Computed values

HSE06+D3(BJ) run on SnMo3S5Te3 (P3m1, No. 156) (remark: without LO-TO splitting) finished: top zone-centre optical mode = 466 1/cm
r²SCAN run on SrAl2C2 (P-3m1, No. 164), -1% biaxial strain in the (0001) plane (remark: without LO-TO splitting) finished: top zone-centre optical mode = 583 1/cm
r²SCAN run on Al2B4N5As (R3, No. 146) (remark: without LO-TO splitting) finished: top zone-centre optical mode = 1178 1/cm
r²SCAN run on SrNiSi (P4/nmm), +1% biaxial strain in the (001) plane (remark: without LO-TO splitting) finished: top zone-centre optical mode = 352 1/cm
rVV10 run on Ti2ZrS4Se2 (P3m1, No. 156) (remark: without LO-TO splitting) finished: top zone-centre optical mode = 339 1/cm
HSE12 run on HfPd3Au2 (Cmmm, No. 65) (remark: without LO-TO splitting) finished: top zone-centre optical mode = 174 1/cm
r²SCAN run on Ca6Ge2O (Fm-3m, No. 225) (remark: without LO-TO splitting) finished: top zone-centre optical mode = 366 1/cm
PET-MAD-S 1.6 (machine-learned potential) run on Hf2ZrRh (P4/mmm), +1.6% uniaxial strain along [110], other dimensions held (remark: without LO-TO splitting) finished: top zone-centre optical mode = 150 1/cm
r²SCAN run on MoN (P63/mmc) (remark: without LO-TO splitting) finished: top zone-centre optical mode = 600 1/cm
PBEsol run on In2Al5Sb4As3 (R3m, No. 160), at 1 GPa (remark: without LO-TO splitting) finished: top zone-centre optical mode = 368 1/cm
PBEsol run on Na2SnF6 (P-31m), on the lattice of Na2TiF6 (remark: without LO-TO splitting) finished: top zone-centre optical mode = 571 1/cm
PBEsol run on La2Zn2AsSbO2 (P4mm), +0.8% biaxial strain in the (001) plane (remark: without LO-TO splitting) finished: top zone-centre optical mode = 396 1/cm